r²SCAN gives In on Hf's site next to Lu on Hf's site in monoclinic HfO2 (space group P21/c) (net spin 0 μB at charge 0 and 1 μB at charge -1) (remark: one charge is never the lowest (negative U); one vibration describes it poorly; from an extrapolated curve; such values missed their lab check) an electron–phonon coupling strength (Huang–Rhys factor) in charge state 0, from the geometry of charge state -1 of 41.
r²SCAN-D4//ωB97X-D3(BJ) predicts that the gas-phase ligand exchange WO2Cl2 + BBr3 → WO2BrCl + BBr2Cl (remark: not checked against measurements) has a ΔH<sub>TS</sub> (298 K, singlet, step 1 of 2, vs. separated reactants) of 34.8 kJ mol⁻¹.
HSE06 on r²SCAN geometries gives an extra rhodium atom in a borosilicate glass with four B to 15 Si atoms (q = +3, E<sub>F</sub> = E<sub>g</sub>/2 above the VBM, average of the lowest-energy sites of all cells) (remark: not checked against measurements; the glass is a bond-switching model) an E<sub>sol</sub> (ref. free Rh atom) of 5.56 eV.
HISS predicts that a Ge vacancy near the interface of Al2O3 on Ge(001) (0.6 Å into the Ge from interface 1, the upper (001) face of Ge against Al2O3, at a site bonded to 2 Ge + 2 O) (remark: one site in one model; one charge is only metastable; the defect moves or rebonds away from this site; includes a wider rearrangement of the stack; its rebonding leaves an atom further out short of a bond; not converged with the cell's size; the same calculation in HSE06 missed its lab check) has a (-2/-3) charge transition level above the Ge VBM of 1.04 eV.
LAK on r²SCAN geometries predicts that an O atom (bonded to 1 In and 2 Ga; 2.77 Å from the defect) at an O vacancy (charge +2; the missing O was bonded to 1 In and 3 Ga; nearest metals Ga at 1.8 Å, Ga at 2.3 Å, In at 2.8 Å, Ga at 3.2 Å and Ga at 3.5 Å) in amorphous In-Ga oxide (In:Ga = 1:2) (remark: such values missed their lab check; a learned potential made the glass) has an oxygen-17 quadrupolar coupling C_Q of 5.40 MHz.
LAK on r²SCAN geometries predicts that an In atom (bonded to 5 O at 2.05 to 2.50 Å) in amorphous In-Zn oxide (In:Zn = 5:1) (defect-free, quenched sample 7) (remark: such values missed their lab check, which had only other elements; a learned potential made the glass) has a ¹¹⁵In quadrupolar coupling constant C_Q of 193 MHz.
r²SCAN+rVV10 gives a ZrSSe-on-ZrSe<sub>2</sub> heterobilayer at a fractional upper-layer shift of 1/6 of the long unit-cell diagonal from the AbC CaB registry, ZrSSe ordered S-Zr-Se bottom to top (commensurate cell strained to a common lattice, A/B/C lettering from the lowest plane up, upper case for anions, AbC AbC at a shift of 1/3) (remark: not checked against measurements) a relative stacking energy (AbC AbC taken as zero) of 50.55 meV per unit cell, a d<sub>int</sub> (distance between the layers' facing atomic planes) of 3.390 Å and a potential step (top vacuum minus bottom vacuum) of -79.1 mV.
r²SCAN predicts that Co substituting for Ru at the Σ7 (321)[-111] symmetric tilt grain boundary in CsCl-type RuAl (substituting for Ru 2.1 Å from the boundary plane, one solute atom per 1.00 nm²) (remark: not checked against measurements) has a solute binding energy relative to a substitutional site in bulk RuAl, negative if bound of -0.25 eV.